We ran DFT-r2SCAN on Ti3VPd12 (P4/mmm) and found that its mean Bader basin volume (Ti) is 9.6 Å³, its mean Bader basin volume (V) is 10.5 Å³ and its mean Bader basin volume (Pd) is 16.4 Å³.

We ran DFT-r2SCAN on SrMgAsF (P4/nmm) and found that its field gradient Vzz (Sr) is 3.46 ×10²¹ V/m², its field gradient's asymmetry (Sr) is 0.00, its quadrupole coupling size (Sr) is 25.5 MHz, its highest NQR line (Sr) is 4.25 MHz, its field gradient Vzz (Mg) is 0.191 ×10²¹ V/m² and its field gradient's asymmetry (Mg) is 0.00.

We ran DFT-r2SCAN on La2Ni4AlSi (P-3m1) and found that its bulk modulus is 100 GPa.

When SrZrO2S (P4mm) is calculated with DFT-r2SCAN, the electron mass (in the ab plane) is 1.9 m_e and the electron mass (along c) is 0.23 m_e.

We ran DFT-r2SCAN on BaSn2O3 (C2/c) and found that its energy above hull is 83 meV/atom, its cohesive energy is 4.82 eV/atom, its density is 5.59 g/cm³ and its formation energy with spin-orbit coupling is -1.963 eV/atom.

When Ce2CoGe (P21/m) is calculated with DFT-r2SCAN, the states at the Fermi level is 1.06 per eV per atom.

We ran DFT-r2SCAN on Na4CaSi2Se6 (C2) and found that its gap slope with pressure is 32.7 meV/GPa, its computed gap slope with log volume is -0.91 eV, its computed least direct gap slope with log volume is -1.20 eV and its hydrostatic bulk modulus is 27.7 GPa.

When Ti2Zn2Al (Cmmm) is calculated with DFT-r2SCAN, the interband ε2 (3 eV) is 11 and the interband ε2 (5 eV) is 13.

When CaCo(SO4)2 (C2/m) is calculated with r2SCAN+U, the bulk modulus is 65 GPa.

We ran DFT-r2SCAN on Li2MgPd2In2 (R-3m) and found that its resistivity times mean free path along worst axis is 13.3 ×10⁻¹⁶ Ω m².

When KNiH9C2O10 (P-1) is calculated with r2SCAN+U, the hole mass (at 11° from [101]) is 1.3 m_e, the hole mass (at 2° from [11−1]) is 4.6 m_e and the hole mass (at 10° from [1−10]) is 9.5 m_e.

When Ba2Pt6ZnSi (R-3m) is calculated with DFT-r2SCAN, the states at Fermi level with spin-orbit coupling is 0.18 per eV per atom.

We ran r2SCAN+rVV10 on NaPb2LaI8 (P2/m) and found that its field gradient Vzz (La) is -1.69 ×10²¹ V/m², its field gradient's asymmetry (La) is 0.97, its quadrupole coupling size (La) is 8.42 MHz and its highest NQR line (La) is 1.62 MHz.

When C14H14Cl2FeN3O3 (P-1) is calculated with r2SCAN+rVV10, the mean Bader basin volume (N) is 12.5 Å³, the mean Bader basin volume (H) is 5.9 Å³, the mean Bader basin volume (Fe) is 8.7 Å³, the mean Bader basin volume (C) is 9.3 Å³, the mean Bader basin volume (O) is 15.5 Å³ and the mean Bader basin volume (Cl) is 34.3 Å³.

We ran DFT-r2SCAN on HfTa4Nb (P-3m1) and found that its field gradient Vzz (Hf) is -1.60 ×10²¹ V/m², its field gradient's asymmetry (Hf) is 0.00, its quadrupole coupling size (Hf) is 130 MHz, its highest NQR line (Hf) is 27.9 MHz, its field gradient Vzz (Nb) is 2.84 ×10²¹ V/m² and its field gradient's asymmetry (Nb) is 0.00.

We ran DFT-r2SCAN on TiPt5Ga (P4/mmm) and found that its elastic constant (C11) is 335 GPa, its elastic constant (C12) is 176 GPa, its elastic constant (C13) is 164 GPa, its elastic constant (C33) is 285 GPa, its elastic constant (C44) is 109 GPa and its elastic constant (C66) is 134 GPa.

When TaNb3Ga2B2 (P3m1) is calculated with DFT-r2SCAN, the unscreened plasma energy of free electrons is 3.51 eV, the least unscreened plasma energy over polarisations is 3.44 eV, the lowest plasmon is 19.94 eV, the sunlight absorbed by an opaque piece is 49 %, the daylight through a 10 nm film is 26 % and the width of hyperbolic range is 0.00 eV.

When Sr4BiAsN (Cmcm) is calculated with r2SCAN+rVV10, the computed band gap is 0.00 eV.

When SrNi2S4 (P21/m) is calculated with DFT-r2SCAN, the electrons per atom (filled shells, Ni 3d) is 8.7, the band centre from the valence band top (filled shells, Ni 3d) is -1.40 eV, the electrons per atom (filled shells, S 3p) is 4.7 and the band centre from the valence band top (filled shells, S 3p) is -3.61 eV.

When platinum digermanide (PtGe2) (Pnnm) is calculated with DFT-r2SCAN, the interband ε2 (0.5 eV) is 32, the interband ε2 (0.75 eV) is 27, the interband ε2 (1 eV) is 28, the interband ε2 (1.25 eV) is 15, the interband ε2 (1.5 eV) is 11 and the interband ε2 (2 eV) is 12.

We ran DFT-r2SCAN on HfTiW4 (F-43m) and found that its states at the Fermi level is 0.36 per eV per atom.

When Cs3Li2CeCl9 (P-3m1) is calculated with r2SCAN+rVV10, the energy above hull is 11 meV/atom, the cohesive energy is 3.78 eV/atom and the density is 3.39 g/cm³.

When Sc2ZnGa9 (P4/mmm) is calculated with DFT-r2SCAN, the nearest neighbours (Ga–Ga) is 2.83 Å, the nearest neighbours (Zn–Ga) is 2.83 Å and the nearest neighbours (Sc–Ga) is 2.87 Å.

When Y2NiRh3Ge4 (P-4m2) is calculated with DFT-r2SCAN, the resistivity times mean free path along worst axis is 21.6 ×10⁻¹⁶ Ω m² and the spin polarisation of current is 8 %.